DFT results

bare (100) face of TiN, reaction [C5H7O2]* + Ru(cymene)(chd) → [C5H7O2]Ru(cymene)* + chd (Ru(cymene)(chd) = (1,3-cyclohexadiene)(p-cymene)ruthenium) at a full inhibitor layer of acetylacetone (enol) (bound by Hacac → C5H7O2* + ½ H2; 3.4 per nm²), less one molecule per cell,, 1.78 nm² cell, gas at 10 Pa by transition-state theory on optB88-vdW//r²SCAN+rVV10 (remark: not checked against measurements; a higher saddle may lie on the way; from a constrained structure, not a true saddle; with estimated vibrations) → log10 of the reaction probability per surface collision at 250 °C -25.7
clean Mo(110) surface, reaction MoO2Cl2 → MoO2Cl* + Cl* at a full inhibitor layer of 1,3-diisopropylimidazol-2-ylidene (bound by IiPr → C9H15N2* + ½ H2; 2.0 per nm²), less one molecule per cell,, 1.54 nm² cell, gas at 10 Pa by transition-state theory on optB88-vdW//r²SCAN+rVV10 (remark: not checked against measurements; an upper limit; with estimated vibrations) → log10 of the reaction probability per surface collision at 400 °C 0.0
clean W(110) surface, reaction W(CO)6 → W(CO)5* + CO* at a full inhibitor layer of aniline (bound by aniline → C6H6N* + ½ H2; 2.7 per nm²), less one molecule per cell,, 1.48 nm² cell, gas at 10 Pa by transition-state theory on rev-vdW-DF2//r²SCAN+rVV10 (remark: not checked against measurements; from a constrained structure, not a true saddle; the top may be a constrained point on the way into the layer; with estimated vibrations) → log10 of the reaction probability per surface collision at 250 °C -2.0
amorphous Al₂O₃ with 7.2×10¹⁴ OH/cm², reaction [C2H3O2]* + Mo(PhEt)2 → [C2H3O2]Mo(PhEt)* + PhEt (Mo(PhEt)2 = bis(ethylbenzene)molybdenum) at a full inhibitor layer of acetic acid (bound by AcOH + OH* → C2H3O2* + H2O; 5.4 per nm²), 1.11 nm² cell, gas at 10 Pa by transition-state theory on optB88-vdW//r²SCAN+rVV10 (remark: not checked against measurements; an unconfirmed saddle; one patch of a glass that a learned potential made; the reference layer relaxed to a lower form; the slab has a lower form; with estimated vibrations) → log10 of the reaction probability per surface collision at 250 °C -9.9